Calculated properties

Compound	Space group	Functional	Result
YCoGe3	I4mm	DFT-r2SCAN	lightness (L*) 81; a* value -1; CIELAB b* 3; C* 3
Ag2CdSnSe3S	Cm	r²SCAN+rVV10	bulk modulus of elasticity 53.5 GPa
Tb4Sb3	I-43d	r²SCAN+rVV10	ε′(633 nm) 2.2; dielectric loss factor ε″ at 633 nm wavelength 11
SrY2Te4	Pnma	r²SCAN+rVV10	EFG V_zz (Sr) 0.88 ×10²¹ V/m²; EFG asymmetry (Sr) 0.34; magnitude of C_Q(Sr) 6.48 MHz; highest-frequency Sr NQR line 1.07 MHz